Simulation summary

Ge2SbScTe5 in Cm, No. 8 by GGA-PBEsol -> minimum interatomic distance 2.729 Å
C6Si5Sn in P3m1, No. 156, neutral carbon-on-silicon antisite (site 4 of 5), 36-atom supercell, elemental reference states by WC (remark: doubtful: it includes the strain energy of another functional's geometry) -> formation enthalpy 4.21 eV
zinc-blende InAs in F-43m, Fe substituting for In, 1 in 16 by r²SCAN (remark: doubtful) -> net spin magnetization integrated over the cell 5 μ_B
In2SSe in P3m1, No. 156, two-dimensional (2D) nanosheet, number of layers: 2 by PBE+D3(BJ) -> cleavage energy 0.32 J/m^2
GeMgO3 ilmenite, zinc-for-magnesium substitution, 1 of 8 replaced by GGA-PBE -> substitutional energy 2.85 eV
antifluorite AsRh2, neutral rhodium-on-arsenic antisite, supercell of 24 atoms, under arsenic-rich conditions by PET-OMat-S (machine-learned potential) -> formation enthalpy 4.32 eV
FeCo3 in P2/m, (001) surface, 8.1 Å film by GGA-PBE -> density of states N(E) averaged over approximately E_F ± 0.2 eV 1.066 states/eV per atom, spin polarization P close to the Fermi level -66.13 %, largest atomic spin magnetic moment 2.679 μ_B
BrCl3Cs2Rb2 in Pmm2, No. 25, +0.8% biaxial strain in the (100) plane, {110} in the parent tetragonal cell by GGA-PBE -> unit-cell edge length a 5.834 Å, b-axis length 5.921 Å, c 8.395 Å
Si5C4Ge in Cm, neutral Si vacancy (site 3 of 5), 30-atom cell by GGA-PBEsol -> density of states N(E) averaged over approximately E_F ± 0.4 eV 0.209 states/eV per atom
HfNbO8TiV in Pm, No. 6 by PET-OMat-S (machine-learned potential) -> atomic volume 11.7 Å^3/atom
CHf4N3 in Cmmm, No. 65, neutral carbon-on-nitrogen antisite (site 2 of 2), 32-atom supercell, elemental reference states by r²SCAN (remark: doubtful: it includes the strain energy of another functional's geometry) -> formation enthalpy 1.16 eV
Al4Ga in C2/m, No. 12 by GGA-PBEsol -> density of states N(E) averaged over approximately E_F ± 0.2 eV 0.407 states/eV per atom
AlGa5N6 in P3m1, No. 156, oxygen-for-nitrogen substitution (site 6 of 6), x_O = 5.56% by GGA-PBEsol -> unit-cell edge length a 3.181 Å, c 15.54 Å, avg. dopant–NN distance (4 neighbors) 2.023 Å, ΔV_atom/V_atom 1.226 %
NiPtSi2Ti2(0 1 0) in P2_1/m, No. 11, 3.7 Å thin film by GGA-PBE -> density of states N(E) averaged over approximately E_F ± 0.2 eV 0.740 states/eV per atom
Fe2Mn in P-3m1 by GGA-PBEsol (remark: not the ground state; doubtful) -> net spin moment 0.36 μ_B/atom
C4Ta3Ti in Pmmm, No. 47, neutral tantalum vacancy (site 1 of 2), 32-atom supercell, elemental reference states by GGA-PBE -> formation enthalpy 4.61 eV